DFT results

m-ZrO2(-111) fluorinated to 18.0 F per nm², reaction Zr* + 4 F* + 2 H(Me2amd)(g) → Zr vacancy + ZrF2(Me2amd)2(g) + 2 HF(g) (Me2amd = N,N'-dimethylacetamidinate) at a top Zr atom (originally bonded to 6 F; already out on the surface, 6.4 Å from its lattice site), rebuilt surface structure, A_cell = 1.33 nm² by HSE06-D3(BJ)//r2SCAN+rVV10 (remark: r2SCAN+rVV10 missed its lab check on which materials etch; the last uptake includes an O atom's return to its site; the surface has many rebuilt forms, and lower ones may exist; the surface is metastable, as it has a lower form) => overall reaction energy, normalized per atom removed 3.16 eV